{"compound": "Zn vacancy near the amorphous Al2O3/amorphous InGaZn4O7 interface", "system": "2.4 Å into the amorphous InGaZn4O7 from interface 1", "method": "TASK", "remark": "one site in one model; one charge is only metastable; the glass itself may hold the carrier; includes a wider rearrangement of the stack; the same calculation in HSE06 missed its lab check", "thermodynamic transition level ε(0/-2) relative to the valence band maximum of amorphous InGaZn4O7 [eV]": -0.40}
{"compound": "O vacancy in the vicinity of the a-InGaZn4O7/a-HfO2 interface", "system": "0.9 Å into the amorphous InGaZn4O7 from interface 2", "method": "HISS", "remark": "one site in one model; the same calculation in HSE06 missed its lab check", "thermodynamic transition level ε(+1/0) relative to the valence band maximum of amorphous InGaZn4O7 [eV]": 2.20}